Computed values

Formula  Case  Theory  Remark  Result
CCHCH(O)CHCCC* → CCHCH(O)CHCC* + C* on Ru(10-11)  -  RPBE//rev-vdW-DF2  not checked against measurements  energy of reaction with all species adsorbed separately -0.80 eV
amorphous SiO2 with 4.1 OH/nm²  reaction hexyne → C6H10(HO)* (in which the surface's Si-O bond parts, with what it took from the surface in brackets; hexyne = 3-hexyne), slab cell with a surface area of 1.45 nm²  HSE06-D3(BJ)//r2SCAN+rVV10  not checked against measurements; one patch of a glass that a learned potential made; the slab has a lower form  annealed-surface reaction energy, separated reactants to adsorbed products -1.07 eV
the reaction MoCp2* + O* → Mo(cyclo[CCHCHCHCH])(Cp)* + OH* on Mo(321)  -  rev-vdW-DF2  this method puts whole depositions too far uphill  energy of reaction with all species adsorbed separately 0.20 eV